At the PBE level, half-Heusler CdLiP shows a lattice constant a of 6.125 Å. As measured, it has a = 6.1 Å (MgAgAs type).
According to r2SCANh, karrooite (magnesium dititanate) (r2SCAN-optimized structure) has a calculated least direct gap of 4.20 eV. Experiment gives it a band gap of 3.6 eV (298 K).